First-principles data

- a-Al2O3 functionalized with OH at 7.2 groups/nm², C atom (bonded to 2 H, N and C; one of 4 alike) of intact adsorbed Hf(NEtMe)4, coverage 0.45 per nm²: r2SCAN+rVV10 (remark: one small patch, and a learned potential made the glass; the surface is metastable, as it has a lower form; at best metastable, as a reacted form is lower) bond length C-H 1.10 Å, bond length C-N 1.49 Å, bond length C-C 1.52 Å, height above the adsorbate-free surface's top heavy atom 0.5 Å
- bare, unpassivated (10-10) GaN, C atom (bonded to 3 H and Pt; C-Pt 2.04 Å; one of 2 alike) of intact adsorbed Pt(MeCp)Me3, coverage 1.01 per nm²: r2SCAN+rVV10 (remark: partly dissociated, with a bond stretched by over 18%; at best metastable, as a reacted form is lower) bond length C-H 1.09 Å, height above the adsorbate-free surface's top heavy atom 3.5 Å
- α-cristobalite SiO2(101) with 4.9 F per nm², C atom (bonded to 2 H, N and C; C-N 1.49 Å, C-C 1.52 Å) of intact adsorbed Hf(NEtMe)4, coverage 0.61 per nm²: r2SCAN+rVV10 bond length C-H 1.09 Å, height above the adsorbate-free surface's top heavy atom 1.0 Å